First-principles data

With DFT (r2SCAN), we obtain for Ti₃B₃N [Cmcm] a real permittivity ε′ at 633 nm of 2.2 and an ε″(633 nm) of 22.

With DFT (r2SCAN), we obtain for NbVMo [I4mm] a real permittivity ε′ at 633 nm of -3.6 and an ε″(633 nm) of 31.

With DFT (r2SCAN), we obtain for YMgCo₄ [F-43m] a real permittivity ε′ at 633 nm of -11 and an ε″(633 nm) of 19.

With r2SCAN+rVV10, we obtain for BaSr₂SiO [P4/mmm] a real permittivity ε′ at 633 nm of 7.8 and an ε″(633 nm) of 9.4.

Calculations on Y₂Ni₄ZnSn₃ [P-4m2] with DFT (r2SCAN) yield a real permittivity ε′ at 633 nm of -5.6 and an ε″(633 nm) of 12.

With DFT (r2SCAN), we obtain for MgNi₄Rh [F-43m] a real permittivity ε′ at 633 nm of -4.6 and an ε″(633 nm) of 22.

With r2SCAN+rVV10, we obtain for Y8P3Te3Se [R-3m] a real permittivity ε′ at 633 nm of 2.9 and an ε″(633 nm) of 6.3.

Calculations on YSnGe [Cmcm] with DFT (r2SCAN) yield a real permittivity ε′ at 633 nm of -1.9 and an ε″(633 nm) of 17.

Calculations on Cr₅Rh [Cmmm] with DFT (r2SCAN) yield a real permittivity ε′ at 633 nm of 2.7 and an ε″(633 nm) of 24.

Calculations on Cu3TiS4 [P-43m] with DFT (r2SCAN) yield a real permittivity ε′ at 633 nm of 10 and an ε″(633 nm) of 10.

With DFT (r2SCAN), we obtain for ErCuSn [P63/mmc] a real permittivity ε′ at 633 nm of -6.0 and an ε″(633 nm) of 17.

Calculations on ZrRhZn [Cmcm] with DFT (r2SCAN) yield a real permittivity ε′ at 633 nm of -0.34 and an ε″(633 nm) of 15.

Calculations on BiTh₂N₂ [I4/mmm] with DFT (r2SCAN) yield a real permittivity ε′ at 633 nm of 5.8 and an ε″(633 nm) of 1.0.

With DFT (r2SCAN), we obtain for AgAu₄Sn [C2/m] a real permittivity ε′ at 633 nm of -19 and an ε″(633 nm) of 15.

Calculations on Mg₆GaBi [Amm2] with DFT (r2SCAN) yield a real permittivity ε′ at 633 nm of -29 and an ε″(633 nm) of 25.

Calculations on Sc3CoGa3Si2 [P-62m] with DFT (r2SCAN) yield a real permittivity ε′ at 633 nm of 12 and an ε″(633 nm) of 23.